Calculated properties

## Hf2MnS4 in #227
DFT (r2SCAN) results
formation energy: -1.5 eV per atom